DFT results

| Compound | Space group | System | Method | Remark | Result |
|---|---|---|---|---|---|
| A-La2O3 | - | hafnium-hafnium pair (Hf_La–Hf_La), most stable geometry for each charge state | HSEsol | depends on the cell's size; its two charges lie on unlike sites or axes; not checked against measurements | pressure derivative of the (+2/0) level position above the valence-band maximum -2 meV/GPa; d[EC − ε(+2/0)]/dP 3 meV/GPa |
| rhombohedral LaAlO3 | R-3c | nitrogen-silicon pair (N_O–Si_Al), most stable geometry for each charge state | DD-r2SCAN | rough, as the host's stress is far from linear; not checked against measurements | pressure derivative of the (+4/+1) level position above the valence-band maximum -36 meV/GPa; d[EC − ε(+4/+1)]/dP 27 meV/GPa |